compound, space group, system, theory, theoretical energy gap [eV], lab value
Ta2MoS5Se, #8, -, r2SCAN+D3(BJ), 0.00, -
Mn5B2, #15, +1% uniaxial strain along [010], HSE12s, 0.00, -
In2HfBr2I4, #12, -, DFT (r2SCAN), 2.25, -
CI2Se4, #33, on the lattice of CBr2Se4, DD-r2SCANH, 2.12, -
Hg2Mg3Se5, R3m, -, PBEsol+D3, 0.35, -
S, Pnnm, -, GW (G0W0 from r2SCAN), 3.67, S (Fddd): band gap 2.6 eV (300 K)
MgNbCu2, #225, -, DFT (LDA), 0.00, -
Cd5BeS3Te3, #8, -2.4% biaxial strain in the (001) plane, hybrid DFT (HSE06), 1.60, -
In4Al2P5As, #156, -, evGW@r2SCAN, 1.68, -
Ga2S2Te, #166, -3% biaxial strain in the (0001) plane, HSE12, 0.00, -
ZrSnSe4, P2/m, -, DFT (LDA), 0.00, -
Al6Si5, #167, +1% uniaxial strain along [0001], DFT (LDA), 0.44, -